First-principles data

Within r2SCAN+rVV10, the (101̄0) surface plane of BaPt (P6₃/mmc, no. 194) is found to have a surface formation energy of 0.74 J/m2.
Within DFT-r2SCAN, the (001) surface of Zr3FeN (Cmcm) is found to have a surface formation energy of 1.98 J/m2.